Simulation summary

compound  space group  theory  result
Zr3TiCo3  C2/m  DFT-r2SCAN  mean Zr Bader volume 15.3 Å3; mean Ti Bader volume 11.2 Å3; mean Co Bader volume 19.3 Å3
Ba2Cu5Al5  Amm2  DFT-r2SCAN  mean Ba Bader volume 26.6 Å3; mean Cu Bader volume 22.3 Å3; mean Al Bader volume 12.9 Å3
C10H6Br4Cl2CoN2  P-4b2  r²SCAN+rVV10  mean Co Bader volume 10.4 Å3; mean C Bader volume 9.6 Å3; mean N Bader volume 12.5 Å3; mean H Bader volume 5.3 Å3; mean Br Bader volume 32.1 Å3; mean Cl Bader volume 27.5 Å3
TaRhCuGa  F-43m  DFT-r2SCAN  mean Ta Bader volume 13.7 Å3; mean Rh Bader volume 18.2 Å3; mean Cu Bader volume 12.4 Å3; mean Ga Bader volume 13.1 Å3